Computed values

the reaction Mo(N(CH3)2)N* → MoN* + N(CH3)2* on Mo/N-terminated β-Mo2N(001)
functional: rev-vdW-DF2
Mo-N distance in the transition state (breaking bond): 2.89 Å
magnitude of the transition state's imaginary frequency (rigid slab): 226 cm-1
net Bader charge on the adsorbate in the transition state: -0.93 e
zero-point correction to the forward barrier: -0.05 eV